GeISbSe<sub>2</sub> (C2/m) by optB86b-vdW => formation enthalpy -0.27 eV per atom
Sr2FeInO5 (Ima2) by r2SCANh => computed direct band gap 3.17 eV, calculated density 5.38 g cm⁻³
CuNiO<sub>5</sub>S (C2/m) by r2SCAN+U => average volume per atom 12.0 Å^3/atom
intermetallic Ti<sub>5</sub>Ru<sub>7</sub>Sn<sub>3</sub> (P3m1) by DFT-r2SCAN => bulk elastic modulus 207 GPa
YbC2 (I4/mmm) by DFT-r2SCAN => total magnetic moment per atom 0.08 Bohr magnetons per atom
ClFS (P2<sub>1</sub>) by r2SCAN+D4 => average volume per atom 20.9 Å^3/atom
As<sub>3</sub>SbSe<sub>6</sub> (Cm) by r2SCAN+rVV10 => calculated density 5.47 g cm⁻³, E<sub>coh</sub> 2.96 eV per atom
BaCaTiO4 (C2/m) by DFT-PBE => computed E<sub>g</sub> 3.82 eV